* Y2Sc3Se5 (space group R-3m): DFT (r2SCAN) r2SCAN logarithmically averaged phonon energy ħω_log 10.4 meV, clean-limit London penetration depth (r2SCAN) 52 nm, r2SCAN superconducting coherence length in the clean limit 46 nm, relative spread of the superconducting gap Δk across the Fermi surface in r2SCAN 57 %, twice the first moment of the Eliashberg function α²F(ω) in r2SCAN 182 meV²
* Zr4Mo4Ge3C5 (space group P-3m1): DFT (r2SCAN) r2SCAN logarithmically averaged phonon energy ħω_log 16.3 meV, clean-limit London penetration depth (r2SCAN) 105 nm, r2SCAN superconducting coherence length in the clean limit 32 nm, relative spread of the superconducting gap Δk across the Fermi surface in r2SCAN 58 %, twice the first moment of the Eliashberg function α²F(ω) in r2SCAN 665 meV²
* L21 AgAuZn2: DFT (r2SCAN) r2SCAN logarithmically averaged phonon energy ħω_log 8.0 meV, clean-limit London penetration depth (r2SCAN) 26 nm, r2SCAN superconducting coherence length in the clean limit 4359 nm, twice the first moment of the Eliashberg function α²F(ω) in r2SCAN 56 meV²
* tetragonal CaZn10In (space group I41/amd): DFT (r2SCAN) r2SCAN logarithmically averaged phonon energy ħω_log 13.0 meV, twice the first moment of the Eliashberg function α²F(ω) in r2SCAN 75 meV²
* rhombohedral ZrNb8 (space group R-3): DFT (r2SCAN) r2SCAN logarithmically averaged phonon energy ħω_log 10.5 meV, clean-limit London penetration depth (r2SCAN) 57 nm, r2SCAN superconducting coherence length in the clean limit 6 nm, relative spread of the superconducting gap Δk across the Fermi surface in r2SCAN 16 %, twice the first moment of the Eliashberg function α²F(ω) in r2SCAN 415 meV²
* rhombohedral Zr3Nb2MoC6 (space group R3m): DFT (r2SCAN) r2SCAN logarithmically averaged phonon energy ħω_log 34.0 meV, clean-limit London penetration depth (r2SCAN) 117 nm, r2SCAN superconducting coherence length in the clean limit 27 nm, relative spread of the superconducting gap Δk across the Fermi surface in r2SCAN 40 %, twice the first moment of the Eliashberg function α²F(ω) in r2SCAN 1468 meV²
* cubic ScZr3 (space group Pm-3m): DFT (r2SCAN) r2SCAN logarithmically averaged phonon energy ħω_log 12.8 meV, clean-limit London penetration depth (r2SCAN) 66 nm, r2SCAN superconducting coherence length in the clean limit 12 nm, relative spread of the superconducting gap Δk across the Fermi surface in r2SCAN 43 %, twice the first moment of the Eliashberg function α²F(ω) in r2SCAN 276 meV²
* hexagonal Pb3Sn (space group P63/m): DFT (r2SCAN) r2SCAN logarithmically averaged phonon energy ħω_log 3.6 meV, clean-limit London penetration depth (r2SCAN) 55 nm, r2SCAN superconducting coherence length in the clean limit 39 nm, relative spread of the superconducting gap Δk across the Fermi surface in r2SCAN 25 %, twice the first moment of the Eliashberg function α²F(ω) in r2SCAN 54 meV²
* Sc2Os3Al (space group P63/mmc): DFT (r2SCAN) r2SCAN logarithmically averaged phonon energy ħω_log 10.6 meV, clean-limit London penetration depth (r2SCAN) 80 nm, r2SCAN superconducting coherence length in the clean limit 25 nm, relative spread of the superconducting gap Δk across the Fermi surface in r2SCAN 50 %, twice the first moment of the Eliashberg function α²F(ω) in r2SCAN 183 meV²
* MgAl2 (space group Fd-3m): DFT (r2SCAN) r2SCAN logarithmically averaged phonon energy ħω_log 22.2 meV, clean-limit London penetration depth (r2SCAN) 29 nm, r2SCAN superconducting coherence length in the clean limit 1856 nm, twice the first moment of the Eliashberg function α²F(ω) in r2SCAN 295 meV²
* Zr2O3 (space group P-4m2): DFT (r2SCAN) r2SCAN logarithmically averaged phonon energy ħω_log 30.4 meV, clean-limit London penetration depth (r2SCAN) 113 nm, r2SCAN superconducting coherence length in the clean limit 1509 nm, twice the first moment of the Eliashberg function α²F(ω) in r2SCAN 520 meV²
* orthorhombic CaIrGa4 (space group Pmma): DFT (r2SCAN) r2SCAN logarithmically averaged phonon energy ħω_log 11.4 meV, clean-limit London penetration depth (r2SCAN) 61 nm, r2SCAN superconducting coherence length in the clean limit 4730 nm, twice the first moment of the Eliashberg function α²F(ω) in r2SCAN 83 meV²
* cubic LiIn3Se4 (space group Pm-3m): DFT (r2SCAN) r2SCAN logarithmically averaged phonon energy ħω_log 12.1 meV, clean-limit London penetration depth (r2SCAN) 44 nm, r2SCAN superconducting coherence length in the clean limit 761 nm, relative spread of the superconducting gap Δk across the Fermi surface in r2SCAN 22 %, twice the first moment of the Eliashberg function α²F(ω) in r2SCAN 94 meV²
* tetragonal Nb2CuZn5 (space group P4/mmm): DFT (r2SCAN) r2SCAN logarithmically averaged phonon energy ħω_log 15.3 meV, twice the first moment of the Eliashberg function α²F(ω) in r2SCAN 107 meV²
* tetragonal LaThRu2As2O2 (space group P4mm): DFT (r2SCAN) r2SCAN logarithmically averaged phonon energy ħω_log 17.1 meV, twice the first moment of the Eliashberg function α²F(ω) in r2SCAN 102 meV²
* hexagonal ZrTaB4 (space group P6/mmm): DFT (r2SCAN) r2SCAN logarithmically averaged phonon energy ħω_log 36.0 meV, clean-limit London penetration depth (r2SCAN) 32 nm, r2SCAN superconducting coherence length in the clean limit 1904 nm, twice the first moment of the Eliashberg function α²F(ω) in r2SCAN 1066 meV²
* tetragonal W2Tc5Ge2 (space group I4/mmm): DFT (r2SCAN) r2SCAN logarithmically averaged phonon energy ħω_log 16.8 meV, clean-limit London penetration depth (r2SCAN) 55 nm, r2SCAN superconducting coherence length in the clean limit 46 nm, relative spread of the superconducting gap Δk across the Fermi surface in r2SCAN 70 %, twice the first moment of the Eliashberg function α²F(ω) in r2SCAN 296 meV²
* cubic Cu6GeAs (space group Fm-3m): DFT (r2SCAN) r2SCAN logarithmically averaged phonon energy ħω_log 14.2 meV, clean-limit London penetration depth (r2SCAN) 31 nm, r2SCAN superconducting coherence length in the clean limit 3595 nm, twice the first moment of the Eliashberg function α²F(ω) in r2SCAN 101 meV²
* orthorhombic BaAu (space group Cmcm): DFT (r2SCAN) r2SCAN logarithmically averaged phonon energy ħω_log 6.3 meV, clean-limit London penetration depth (r2SCAN) 56 nm, r2SCAN superconducting coherence length in the clean limit 4942 nm, λep⟨(ħω)²⟩ 22 meV²
* rhombohedral In11S16 (space group R-3m): DFT (r2SCAN) r2SCAN logarithmically averaged phonon energy ħω_log 24.4 meV, twice the first moment of the Eliashberg function α²F(ω) in r2SCAN 146 meV²
* In3S4 (space group Cmmm): DFT (r2SCAN) r2SCAN logarithmically averaged phonon energy ħω_log 21.1 meV, clean-limit London penetration depth (r2SCAN) 56 nm, r2SCAN superconducting coherence length in the clean limit 6440 nm, twice the first moment of the Eliashberg function α²F(ω) in r2SCAN 198 meV²
* Ba4Pt5Cd (space group C2/m): DFT (r2SCAN) r2SCAN logarithmically averaged phonon energy ħω_log 7.4 meV, λep⟨(ħω)²⟩ 11 meV²
* hexagonal Au2In3 (space group P63/mmc): DFT (r2SCAN) r2SCAN logarithmically averaged phonon energy ħω_log 7.8 meV, London penetration depth λL in the clean limit 37 nm, r2SCAN superconducting coherence length in the clean limit 1926 nm, twice the first moment of the Eliashberg function α²F(ω) in r2SCAN 51 meV²
* LaPt2B2C (space group I4/mmm): DFT (r2SCAN) r2SCAN logarithmically averaged phonon energy ħω_log 21.4 meV, clean-limit London penetration depth (r2SCAN) 55 nm, r2SCAN superconducting coherence length in the clean limit 44 nm, relative spread of the superconducting gap Δk across the Fermi surface in r2SCAN 96 %, twice the first moment of the Eliashberg function α²F(ω) in r2SCAN 1126 meV²